Computed values

## FePdB (Cm)
DFT-PBE results
mean distance from the Pd site to its 15 nearest neighbours: 2.655 Å